KRhPaS3 in Cmcm was studied in r2SCAN, where its reflectivity (450 nm) equals 26 %, its reflectivity (550 nm) equals 28 %, its reflectivity (633 nm) equals 30 % and its reflectivity (650 nm) equals 31 %.
BiZr<sub>2</sub>Sc in Cmcm, no. 63 was studied in r2SCAN, where its reflectivity (450 nm) equals 46 %, its reflectivity (550 nm) equals 48 %, its reflectivity (633 nm) equals 46 % and its reflectivity (650 nm) equals 48 %.
AuIrY<sub>2</sub>C in P4/mmm, no. 123 was studied in r2SCAN, where its reflectivity (450 nm) equals 43 %, its reflectivity (550 nm) equals 47 %, its reflectivity (633 nm) equals 50 % and its reflectivity (650 nm) equals 50 %.
Within r2SCAN, tetragonal TmCoIn5 in P4/mmm is found to have a reflectivity (450 nm) of 62 %, a reflectivity (550 nm) of 66 %, a reflectivity (633 nm) of 59 % and a reflectivity (650 nm) of 58 %.
Zn<sub>2</sub>NiFe in P4/mmm, no. 123 was studied in r2SCAN, where its reflectivity (450 nm) equals 49 %, its reflectivity (550 nm) equals 53 %, its reflectivity (633 nm) equals 53 % and its reflectivity (650 nm) equals 53 %.
Within r2SCAN, Ir<sub>3</sub>HfMg<sub>2</sub> in Cmmm, no. 65 is found to have a reflectivity (450 nm) of 47 %, a reflectivity (550 nm) of 53 %, a reflectivity (633 nm) of 58 % and a reflectivity (650 nm) of 59 %.
Within r2SCAN, GaAlBi in P21/m is found to have a reflectivity (450 nm) of 70 %, a reflectivity (550 nm) of 72 %, a reflectivity (633 nm) of 76 % and a reflectivity (650 nm) of 76 %.
Within r2SCAN, NbTiN<sub>2</sub> in P4/mmm, no. 123 is found to have a reflectivity (450 nm) of 70 %, a reflectivity (550 nm) of 86 %, a reflectivity (633 nm) of 91 % and a reflectivity (650 nm) of 92 %.
Zn<sub>4</sub>Pd<sub>5</sub>La<sub>2</sub> in Fmmm, no. 69 was studied in r2SCAN, where its reflectivity (450 nm) equals 52 %, its reflectivity (550 nm) equals 55 %, its reflectivity (633 nm) equals 57 % and its reflectivity (650 nm) equals 58 %.
InZn<sub>2</sub>Sr<sub>4</sub> in R-3m, no. 166 was studied in r2SCAN, where its reflectivity (450 nm) equals 55 %, its reflectivity (550 nm) equals 59 %, its reflectivity (633 nm) equals 62 % and its reflectivity (650 nm) equals 63 %.
CuY<sub>4</sub>Te<sub>3</sub> in Cmmm, no. 65 was studied in r²SCAN+rVV10, where its reflectivity (450 nm) equals 30 %, its reflectivity (550 nm) equals 24 %, its reflectivity (633 nm) equals 28 % and its reflectivity (650 nm) equals 30 %.
Pt<sub>4</sub>TiMg<sub>3</sub> in Pmma, no. 51 was studied in r2SCAN, where its reflectivity (450 nm) equals 60 %, its reflectivity (550 nm) equals 60 %, its reflectivity (633 nm) equals 58 % and its reflectivity (650 nm) equals 57 %.
V5Mo4Rh in P4/mmm was studied in r2SCAN, where its reflectivity (450 nm) equals 57 %, its reflectivity (550 nm) equals 59 %, its reflectivity (633 nm) equals 63 % and its reflectivity (650 nm) equals 64 %.
BiLa<sub>4</sub>TeSe<sub>2</sub> in P2/m, no. 10 was studied in r²SCAN+rVV10, where its reflectivity (450 nm) equals 29 %, its reflectivity (550 nm) equals 27 %, its reflectivity (633 nm) equals 22 % and its reflectivity (650 nm) equals 21 %.
Cu<sub>2</sub>BaSb<sub>4</sub> in Fddd, no. 70 was studied in r²SCAN+rVV10, where its reflectivity (450 nm) equals 45 %, its reflectivity (550 nm) equals 47 %, its reflectivity (633 nm) equals 44 % and its reflectivity (650 nm) equals 44 %.
Within r²SCAN+rVV10, AgLa<sub>6</sub>Se<sub>5</sub> in C2/m, no. 12 is found to have a reflectivity (450 nm) of 27 %, a reflectivity (550 nm) of 17 %, a reflectivity (633 nm) of 48 % and a reflectivity (650 nm) of 53 %.